Si2N2O in Cmc21, vacancy of N, in its lowest form at each charge
functional: HSE06
remark: not checked against measurements
lowest principal elastic dipole moment at charge +1 and E$_{F}$ = E$_{v}$ (positive sign: defect expands the lattice): -11.4 eV
P$_{2}$ (principal elastic dipole components ordered P$_{1}$ ≤ P$_{2}$ ≤ P$_{3}$, positive = expansive), q = +1, E$_{F}$ = E$_{VBM}$: -7.2 eV
highest principal component of the elastic dipole tensor, P$_{max}$ (charge state +1, Fermi level at the valence band maximum, positive for expansion of the host): -2.8 eV

gaseous SnMe3(OSiH3), name: trimethyl(siloxo)tin
functional: binary-encounter-Bethe (BEB) theory on Hartree-Fock orbitals with an ωB97M-V threshold
remark: not checked against measurements
electron-impact total ionization cross section (TICS) at 10 eV: 0.0299 Å²
electron-impact total ionization cross section (TICS) at 12 eV: 0.453 Å²
electron-impact total ionization cross section (TICS) at 15 eV: 1.91 Å²
electron-impact total ionization cross section (TICS) at 20 eV: 6.07 Å²
electron-impact total ionization cross section (TICS) at 30 eV: 12.0 Å²
electron-impact total ionization cross section (TICS) at 50 eV: 16.7 Å²

clean (111) surface of copper, reaction Hf(NEtMe)4 → Hf(NEtMe)3* + NEtMe* (Hf(NEtMe)4 = tetrakis(ethylmethylamido)hafnium) at a full inhibitor layer of 3-hexyne (bound by hexyne → C6H9* + ½ H2; 2.7 per nm²), 1.48 nm² periodic slab model
functional: optB88-vdW//r²SCAN+rVV10
remark: not checked against measurements
reaction energy to the adsorbed products, relative to the separated reactants: 0.65 eV

[Al(H$_{2}$O)$_{6}$]³⁺(aq) + CH$_{4}$N$_{2}$O(aq) ⇌ [Al(CH$_{4}$N$_{2}$O)(H$_{2}$O)$_{5}$]³⁺(aq) + H$_{2}$O, ligand, in any protonation state: urea
functional: LC-ωPBE-D3(BJ)/SMD//B3LYP-D4 with no outer waters
remark: the same calculation in ωB97M-V/SMD missed its lab check; the method's mean absolute error on like measurements is 8.8 log units
log₁₀ K$_{bind}$ (25 °C): 3.1

gaseous Al(CH3)2F, p = 10 Pa, p(N$_{2}$) = 100 Pa
functional: unimolecular rate theory on PBE0-D3(BJ)
remark: the same calculation in ωB97M-V missed its lab check on main-group rates
log10 of the upper-bound overall first-order rate of one-step unimolecular decomposition in s⁻¹ at 100 °C: -29.0
log10 of the upper-bound overall first-order rate of one-step unimolecular decomposition in s⁻¹ at 200 °C: -19.1
log10 of the upper-bound overall first-order rate of one-step unimolecular decomposition in s⁻¹ at 300 °C: -12.6
log10 of the upper-bound overall first-order rate of one-step unimolecular decomposition in s⁻¹ at 400 °C: -8.1
temperature at which the upper bound on the total single-step unimolecular decomposition rate constant reaches 0.01 s⁻¹: 610 °C

interstitial hydrogen near the Si$_{3}$N$_{4}$/Si(001) heterointerface, site in a-Si$_{3}$N$_{4}$ at 4.3 Å from interface no. 2, bound to 1 N in the +1 state and to 1 Si in the -1 state
functional: TASK
remark: one site in one model; shallow levels aren't counted
stable charge state at the Si VBM: 1 e
q(E$_{F}$ = E$_{C}$), Si: -1 e

gaseous WOF, name: fluorooxotungsten
functional: ωB97M-V//ωB97X-D3(BJ)
remark: not checked against measurements; a ground state's spin is unsure
EA_ad: 1.93 eV
vertical detachment energy (VDE) of the anion: 2.08 eV

amorphous In-Ga-Zn-O (In:Ga:Zn = 5:1:3), O atom (bonded to 2 In and 2 Zn; 3.43 Å from the defect) at an O vacancy (charge +2; the missing O was bonded to 2 In and 1 Zn; nearest metals Zn at 2.2 Å, In at 2.3 Å, In at 2.7 Å, Zn at 3.2 Å and In at 3.3 Å)
functional: r2SCAN
remark: not checked against measurements; a learned potential made the glass; without the cell's charged background, about 0.2 eV higher per unit of positive charge; with the core hole its sign may differ
O 1s BE shift (initial state only) vs. mean O BE of the defect-free film: 0.30 eV
initial-state ΔBE(O 1s) vs. the same atom without the defect: 0.11 eV

the reaction CH3O* + NH3* → CH3OH* + NH2* on N-terminated ε-TaN(10-11)
functional: optB88-vdW//rev-vdW-DF2
remark: the same calculation in rev-vdW-DF2 missed its lab check
E$_{TS}$ − E$_{IS}$, with the reactants adsorbed separately as the initial state: 1.30 eV

a-In-Zn-O (cation ratio In:Zn = 2:1), O atom (bonded to 2 In and 1 Zn; 2.61 Å from the defect) at an O vacancy holding one H (charge -1; as H on metal; the missing O was bonded to 3 In and 1 Zn; nearest metals Zn at 1.8 Å, In at 1.8 Å, In at 2.2 Å, Zn at 2.9 Å and In at 3.2 Å)
functional: HSE06 on r²SCAN geometries
remark: such values missed their lab check; a learned potential made the glass; it may ionize in a larger cell; metals trap two of the electrons, and in HSE06 such forms are almost never as stable as charge +1
NQCC C_Q for ¹⁷O: 3.99 MHz

Cu$_{2}$O(100) with a bridging OH density of 5.6 nm⁻², as a model of the native oxide on Cu, reaction O-H* + HfCpCl3 → O-Hf(C5H5)Cl2* + HCl (HfCpCl3 = trichloro(cyclopentadienyl)hafnium), in-plane cell area 1.43 nm², pressure of the gas 10 Pa
functional: transition-state theory on r²SCAN+rVV10
remark: this method missed its lab check on sticking probabilities
lg(k$_{rev}$/s⁻¹), T = 250 °C: 10.0
log10 of the probability of reaction per gas-surface collision at 250 °C: 0.0

cubic diamond (carbon), interstitial W atom, neutral defects, 1 × 10²⁰ cm⁻³, 300 K, RTA
functional: PBEsol (partly with r²SCAN force constants) + T-matrix and Boltzmann transport
remark: the same calculation in r2SCAN missed its lab check; from a small supercell, whose images affect the defect strongly
frequency below which phonons contribute 50% of κ$_{L}$: 12 THz
phonon mean free path (MFP) at which cumulative κ reaches 50% of the total: 110 nm